Simulation summary

[r²SCAN (VASP)] Ag in Fm-3m, La substituting for Ag at the (111) coherent twin boundary: V_rel (far from the fault) = 14.6 Å3
[r²SCAN+rVV10] tetragonal (P42/nmc) ZrO2 with Y on 3.12% of the cation sites, Gd on 3.12% of the cation sites and compensating vacancies on 1.56% of the O sites, stress-free, one quasi-random Zr30YGdO63 cell (remark: not checked against measurements; 4f levels left out): theoretical energy gap (counting any defect levels) = 4.52 eV
[G0W0@ωB97X-D3(BJ)//ωB97X-D3(BJ)] gaseous TeOBr, name: bromooxotellurium (remark: not checked against measurements): binding energy of occupied level 13 counted down from the HOMO, degenerate levels counted once = 19.9 eV, binding energy of occupied level 14 counted down from the HOMO, degenerate levels counted once = 24.7 eV, binding energy of occupied level 15 counted down from the HOMO, degenerate levels counted once = 28.5 eV, binding energy of occupied level 16 counted down from the HOMO, degenerate levels counted once = 29.4 eV
[ωB97X-D3(BJ)] the gas-phase silylation WH2Cp2 + Si2Cl6 → WH(SiCl3)Cp2 + SiHCl3: ΔS_rxn at 298 K and 1 bar = -2.1 J/(mol K), zero-point vibrational energy contribution to the heat of reaction = 3.6 kJ/mol
[HSE06 hybrid DFT] 4H-SiC, Ti substitutional on Si paired with a Mg substitutional on Si, 4H polytype, charge 0, spin 1, on the quasi-cubic site of Si and the quasi-cubic site of Si, about C1 symmetry, nucleus: C with 3 Si at 1.84 to 1.87 Å and 1 Mg at 2.14 Å, 3.5 Å from the atom with the most spin (remark: the ground state is unsure): ¹³C isotropic hyperfine parameter a_iso = 19.2 MHz, b(¹³C) (where A∥ = a + 2b) = 22.1 MHz, Voronoi atomic spin population ρ = 0.468 electrons, s-projected spin magnetization within the atom's PAW sphere = 0.014 electrons, p-orbital spin population in the atom's PAW sphere = 0.252 electrons
[rev-vdW-DF2] H-saturated diamond(111) with a single H bonded to each surface C atom, ordered monolayer of the alkyne C20H38 (C-H* + R-C≡CH → C-CH=CHR*, R = octadecyl) (remark: not checked against measurements; a small difference, which magnifies errors): differential reaction energy per molecule from 3.65 to 4.56 molecules/nm² (negative = favorable) = -2.8 eV, differential reaction energy per molecule from 4.56 to 5.21 molecules/nm² (negative = favorable) = -3.0 eV
[LAK on r²SCAN geometries] amorphous In-Zn-O with In:Zn = 2:1, Zn atom (neighbours O at 1.94, 2.02, 2.06 and 2.10 Å; nearest metal Zn at 2.93 Å; 4.0 Å from the defect) at an O vacancy holding one H (charge 0; as H on metal; the missing O was bonded to 2 In and 2 Zn; nearest metals Zn at 1.8 Å, Zn at 2.1 Å, In at 2.5 Å, In at 2.8 Å and In at 3.1 Å) (remark: not checked against measurements; a learned potential made the glass; it may ionize in a larger cell; the isotropic part lacks core polarization; this form is never the stable one in HSE06): isotropic HFCC of ⁶⁷Zn = 21.1 MHz, ⁶⁷Zn hyperfine tensor eigenvalue closest to zero = 16.0 MHz, principal ⁶⁷Zn hyperfine coupling constant of intermediate magnitude = 17.7 MHz, largest-magnitude principal component of the zinc-67 hyperfine interaction = 29.5 MHz
[r2SCAN meta-GGA] cubic BN, C substitutional on B paired with a C substitutional on B, q = 0 (remark: such values missed their lab check): N 1s EB(defective) − EB(pristine) in the initial-state picture for an atom 1.3 Å from the defect centre = 2.15 eV, initial-state N 1s BE shift vs. the perfect crystal (avg. of 4 atoms, 1.9 Å from defect center) = 1.37 eV, N 1s EB(defective) − EB(pristine) in the initial-state picture for an atom 2.4 Å from the defect centre = 0.32 eV, initial-state N 1s BE shift vs. the perfect crystal (avg. of 2 atoms, 3.0 Å from defect center) = -2.15 eV
[rev-vdW-DF2] Ga in place of one Ti atom 4.5 Å below the Ti(0001) surface (remark: this method missed its lab check on pure metals; magnetic, but relaxed without spin): substitutional incorporation energy (Ga source: gaseous GaH3 minus 3/2 H2, Ti sink: crystalline Ti) = -2.72 eV
[r2SCAN meta-GGA] amorphous In-Zn-O with In:Zn = 5:1, O atom (bonded to 4 In; 3.94 Å from the defect) at an O vacancy with one H 2.3 Å away (charge -1; as H on metal; the missing O was bonded to 1 In and 2 Zn; the metals nearest to the vacant site are Zn at 1.5 Å, Zn at 1.6 Å, In at 1.8 Å, In at 3.0 Å and In at 3.7 Å) (remark: such values missed their lab check; a learned potential made the glass; it may ionize in a larger cell; metals trap two of the electrons, and in HSE06 such forms are almost never as stable as charge +1): C_Q (e²qQ/h) of ¹⁷O = 1.98 MHz, EFG asymmetry parameter η = 0.71
[DFT (PBEsol)] TiSi2 (titanium silicide) in Cmcm, C49, axes ordered a < c < b, (010)[001] shear, other stress components relaxed: true shear stress τ at γ = 1.4% = 1.84 GPa, true shear stress τ at γ = 3.5% = 4.55 GPa, true shear stress τ at γ = 7% = 8.86 GPa, true shear stress τ at γ = 10.5% = 12.6 GPa, true shear stress τ at γ = 14% = 15.2 GPa, true shear stress τ at γ = 17.5% = 16.7 GPa
[harmonic transition-state theory on optB88-vdW//rev-vdW-DF2] elementary step SiCl2N(C(CH3)(NCH3))(CH3)* → SiClN(C(CH3)(NCH3))(CH3)* + Cl* on CoSi2(110) with mixed Co/Si termination (remark: the same calculation in rev-vdW-DF2 missed its lab check on barriers): lg(k_fwd/s⁻¹) at 200 °C = 10.8, lg(k_fwd/s⁻¹) at 300 °C = 11.2, lg(k_fwd/s⁻¹) at 400 °C = 11.5, log10 of the reverse rate coefficient in s⁻¹ per surface site at 300 °C, for unit coverages of the reacting species = 9.8
[transition-state theory on HSE06-D3(BJ)//r²SCAN+rVV10] InN(11-20) surface without adsorbates, reaction N2H4(g) → N2H3* + H* (dissociative adsorption; N2H3 goes to the In atom and H to the N atom) at two bonded surface atoms (bare In and bare N), surface supercell of 1.40 nm² (remark: r2SCAN+rVV10 missed its lab check on barriers; a higher saddle may lie on the way): log10 k (s⁻¹) for barrier crossing from the adsorbed state, 400 °C = 4.8, log10 k (s⁻¹) for barrier crossing from the adsorbed state, 550 °C = 6.4, log10 k (s⁻¹) for barrier crossing from the adsorbed state, 700 °C = 7.5
[DD-PBE0 on HSE06 geometries] HfO2 (hafnium oxide) in Pca21, Y substitutional on Hf paired with an Y substitutional on Hf, charge -1, spin 1/2, about C1 symmetry, nucleus: Hf with 7 O at 2.05 to 2.21 Å, 2.12 Å from the atom with the most spin (remark: this charge is never the stable one; the electron may be partly the host's own; the isotropic part lacks core polarization): ¹⁷⁷Hf Fermi contact hyperfine interaction = -17.9 MHz, ¹⁷⁷Hf anisotropic hyperfine parameter b (A∥ = a + 2b) = -0.63 MHz
[PBE0-D3(BJ)/SMD//B3LYP-D4] Si-O bond-breaking step in wet etching of SiO2 (modeled by the Si(OH)F2-OSiH3 cluster) by liquid water, extra explicit H2O: 4, medium: pure water, mechanism: associative (remark: this method missed its lab check; in ωB97M-V/SMD it lies below a neighboring minimum, so is no barrier from that side): G_rel of the 4th TS (Si–O bond-breaking step, 25 °C, separated reactants as reference) = 42.7 kJ/mol
[LAK on r²SCAN geometries] amorphous In-Ga-Zn-O (In:Ga:Zn = 3:2:1), Ga atom (bonded to 4 O at 1.83 to 1.88 Å) (the higher in coupling of 2 such), undefected host, quenched structure no. 3 (remark: such values missed their lab check; a learned potential made the glass; the sign means little, as η is near 1): ⁷¹Ga C_Q = 18.5 MHz